With r2SCAN's harmonic phonons, we obtain for ZrSiO4 [I41/amd] a zero-point shift of the gap at a fixed lattice, with r2SCAN's phonons of -629 meV and a shift of the gap at 300 K at a fixed lattice, with r2SCAN's phonons of -703 meV.